Simulation summary

Crystal & Space group & System & Method & Result & measured \\
\hline
IF5 (iodine(V) fluoride) & No. 36 & (001) plane strained biaxially by +2% & HSE06+D3 & calculated lowest direct band-gap energy E_dir 6.622 eV; strain-induced change in total energy -0.082 meV atom⁻¹; mean in-plane stress (negative in compression) 0.269 GPa & - \\
CaMgS2 & No. 59 & - & LDA (VWN) & calculated lowest direct band-gap energy E_dir 1.798 eV & - \\
La2NP & No. 129 & under an applied pressure of 2 GPa & HSE06 & calculated lowest direct band-gap energy E_dir 0.400 eV & - \\
GaIn5P5Sb & No. 25 & - & B3LYP & calculated lowest direct band-gap energy E_dir 1.040 eV & - \\
Cd2Pb2SSe3 & No. 156 & - & HSE12 & calculated lowest direct band-gap energy E_dir 2.384 eV & - \\
AsBaO3 & No. 225 & - & v2-sregTM & calculated lowest direct band-gap energy E_dir 1.910 eV & - \\
PtS6Se2Zr3 & No. 156 & - & HSE06 & calculated lowest direct band-gap energy E_dir 1.779 eV & - \\
InSe (indium(II) selenide) & No. 186 & - & evGW0@r²SCAN & calculated lowest direct band-gap energy E_dir 1.315 eV & InSe (hexagonal layered): smallest direct gap 1.4 eV \\
ordered Ga0.5Al0.5Sb & No. 156 & - & PBEsol & calculated lowest direct band-gap energy E_dir 0.242 eV & - \\
ordered In0.5Ga0.5F3 & No. 148 & - & evGW@r²SCAN & calculated lowest direct band-gap energy E_dir 10.04 eV & - \\
Cu2PbSiTe4 & No. 23 & - & SCAN & calculated lowest direct band-gap energy E_dir 0.222 eV & - \\
O3SnZr & No. 99 & - & LDA & calculated lowest direct band-gap energy E_dir 2.107 eV & - \\